r2SCAN run on sulvanite-type Cu₃TaSe₄ [P-43m] finished: average QTAIM atomic volume of Cu = 15.0 Å3, average QTAIM atomic volume of Ta = 14.3 Å3, average QTAIM atomic volume of Se = 30.7 Å3
r²SCAN+rVV10 run on C₄H₁₈B₁₂ [C2/c] finished: number of 2p electrons per carbon atom in filled states = 3.2, C 2p-band center vs. VBM (occupied states) = -4.40 eV, number of 1s electrons per hydrogen atom in filled states = 0.9, H 1s-band center vs. VBM (occupied states) = -3.07 eV, number of 2p electrons per boron atom in filled states = 2.3, B 2p-band center vs. VBM (occupied states) = -3.38 eV
r²SCAN+rVV10 shifted to the HSE06 gap run on AgPdCl3 [C2/m] finished: n(0) = 2.24, electronic dielectric constant = 5.02, index of refraction n for 589 nm light = 2.53, double refraction at long wavelengths = 0.520, birefringence value (Δn) at λ = 589 nm = 0.843, optical absorption edge at 1 μm⁻¹ (direct transitions only) = 2.19 eV
r2SCAN run on Ru₄Rh₄Pt [I4/mmm], 99Ru Mössbauer spectrum finished: isomeric shift of ruthenium referred to Ru metal = -0.01 mm/s, electric quadrupole interaction parameter eQV_zz for ruthenium = -0.03 mm/s, EFG tensor eigenvalue V_zz for Ru = -0.33 ×10²¹ V/m², EFG asymmetry parameter η at the Ru site = 0.27
r²SCAN+U run on Ca₄Mn₂O₇ [Cmce] finished: electron effective mass = 26.00 m_e
r2SCAN run on HfMnSb₂ [P-3m1] (remark: metallic, and in good metals electrons carry most of the heat) finished: Pugh's ratio B/G = 1.60, longitudinal sound velocity = 3.83 km/s, speed of sound (transverse waves) = 2.24 km/s, mean acoustic wave velocity = 2.48 km/s, Debye temp. = 258 K, κ_min = 0.56 W/mK
r2SCAN run on Y₆Ni₂Zn [Immm] finished: volume-normalised absorption cross-section of a small spherical particle in water over 400–700 nm = 19 μm²/μm³, volume-normalised absorption cross-section of a small spherical particle in water over 700–1350 nm = 5.3 μm²/μm³
r²SCAN+rVV10 run on Sr2Pd4Bi3Sb [P-4m2] finished: unscreened Drude plasma energy = 3.77 eV, lowest of the three principal unscreened plasma energies = 2.14 eV, lowest plasmon energy = 10.97 eV, plasmonic quality factor −ε_1/ε_2 at 633 nm = 0.81, solar absorptance at zero transmittance = 40 %, T_vis of a 10 nm film = 55 %
r2SCAN run on TaZn2Ga4 [I4/mmm] finished: EFG tensor eigenvalue V_zz for Ta = 1.63 ×10²¹ V/m², EFG asymmetry parameter η at the Ta site = 0.00, absolute value of eQV_zz/h at the tantalum nucleus = 125 MHz, highest zero-field quadrupole resonance frequency of the Ta nuclei = 26.8 MHz, EFG tensor eigenvalue V_zz for Zn = -5.30 ×10²¹ V/m², EFG asymmetry parameter η at the Zn site = 0.55
r2SCAN run on La3InAl [Cmcm] finished: EFG tensor eigenvalue V_zz for In = -2.09 ×10²¹ V/m², EFG asymmetry parameter η at the In site = 0.05, absolute value of eQV_zz/h at the indium nucleus = 39.0 MHz, highest zero-field quadrupole resonance frequency of the In nuclei = 6.50 MHz, EFG tensor eigenvalue V_zz for Al = -0.12 ×10²¹ V/m², EFG asymmetry parameter η at the Al site = 0.36
r²SCAN+rVV10 run on C₁₀H₁₂N₄O₅ [P-1] finished: number of 2p electrons per nitrogen atom in filled states = 3.6, N 2p-band center vs. VBM (occupied states) = -6.07 eV
r2SCAN run on BiRhIrO₆ [P4₂nm] finished: shortest Ir–O bond length = 1.96 Å, shortest Rh–O bond length = 2.01 Å, shortest Bi–O bond length = 2.16 Å
r²SCAN+rVV10 run on Y₄GeTe₂S [P2/m] finished: elastic constant C11 = 132 GPa, elastic constant C12 = 35.6 GPa, elastic constant C13 = 51.1 GPa, elastic constant C22 = 133 GPa, elastic constant C23 = 51.5 GPa, elastic constant C33 = 121 GPa
r2SCAN run on ZnWO₃F₂ [Cmcm] finished: EFG tensor eigenvalue V_zz for Zn = -10.9 ×10²¹ V/m², EFG asymmetry parameter η at the Zn site = 0.53, absolute value of eQV_zz/h at the zinc nucleus = 32.3 MHz, highest zero-field quadrupole resonance frequency of the Zn nuclei = 9.22 MHz, EFG tensor eigenvalue V_zz for W = -14.7 ×10²¹ V/m², EFG asymmetry parameter η at the W site = 0.83
r²SCAN+U run on CuHg₂TeO₆ [C2/m] finished: number of 3d electrons per copper atom in filled states = 9.2, Cu 3d-band center vs. VBM (occupied states) = -3.62 eV, number of 5d electrons per mercury atom in filled states = 9.9, Hg 5d-band center vs. VBM (occupied states) = -4.98 eV, number of 5s electrons per tellurium atom in filled states = 0.7, Te 5s-band center vs. VBM (occupied states) = -10.05 eV
r2SCAN run on Ti₃PdN [Imma] finished: calculated electronic band gap = 0.0 eV
r2SCAN run on CoIrCuSi [F-43m] finished: optical dielectric constant (real part, 633 nm) = -5.7, imaginary relative permittivity (2nk) at 633 nm = 15
r²SCAN+rVV10 run on C₁₇H₁₅BrN₂O₂ [P-1] finished: E_form = -0.1 eV/atom
r²SCAN+U run on FeV₃(PO₄)₆ [R3] finished: effective density of states in the valence band at 300 K = 5.3e+20 cm^-3, ΔE to next VB (same spin) = 0.00 eV, energy separation between the spin-up and spin-down valence-band maxima = 0.10 eV
r2SCAN run on Ta₄C₂AsP [P-6m2] finished: shear modulus G = 146 GPa, elastic modulus = 364 GPa, Poisson's ratio = 0.25, ρ_calc = 12.8 g/cm3, bulk modulus B = 240 GPa, universal anisotropic index = 0.33
r2SCAN run on MgSn2 [Fddd] finished: ρλ figure of merit along the worst transport axis = 13.2 ×10⁻¹⁶ Ω m²
r2SCAN run on fcc Ho finished: 5d-projected local density of states at the Fermi level per eV per holmium atom = 1.23
r2SCAN run on Sc₂CuZn₁₆ [R3m] finished: shortest Zn–Zn distance = 2.47 Å, shortest Cu–Zn bond length = 2.56 Å, shortest Sc–Cu bond length = 2.97 Å, shortest Sc–Zn bond length = 3.00 Å
r2SCAN run on Pb2IF3 [Cmcm] finished: number of 6s electrons per lead atom in filled states = 1.9, Pb 6s-band center vs. VBM (occupied states) = -5.74 eV, number of 6p electrons per lead atom in filled states = 0.9, Pb 6p-band center vs. VBM (occupied states) = -3.41 eV, number of 5p electrons per iodine atom in filled states = 5.4, I 5p-band center vs. VBM (occupied states) = -0.57 eV